Calculated properties

## Na3InAl2F12 (C2)
DFT (r2SCAN) results
magnetization M: 0.0 Bohr magnetons per atom

## CuNiCr2O6 (R3)
r²SCAN+U results
theoretical lowest direct bandgap: 0.28 eV

## A15 Ti3Hg (Pm-3n)
linear response in PBEsol results
λ: 0.29

## Li2SnTeO6 (R3)
a calculation of effective masses (r²SCAN on HSE06's structure, without spin-orbit coupling) results
minimum eigenvalue of the hole effective-mass tensor: 3.51 mₑ
m_h* along the heaviest direction: 4.48 mₑ
splitting between the top two valence bands at the VBM: 0.16 eV
smallest r²SCAN direct gap between the first and second conduction bands near the band edge: 4.74 eV
smallest separation ΔE_min to the next band for near-edge hole states: 0.00 eV

## zincblende AlSb
r²SCAN+rVV10 with independent particles and HSE06's gap, where absorption reaches 1 per μm results
remark: by direct transitions alone, 0.61 eV above the indirect gap
absorption onset (α = 1 μm⁻¹): 2.37 eV

## ScNi (Cmcm)
DFT (r2SCAN) results
current spin polarisation (positive for majority spin): 0.0 %

## β-Cd3TeO6
r²SCAN+rVV10 results
magnetization M: 0.0 Bohr magnetons per atom

## Cs2MgGeBr6 (P63mc)
hybrid DFT (HSE06) results
theoretical lowest direct bandgap: 4.05 eV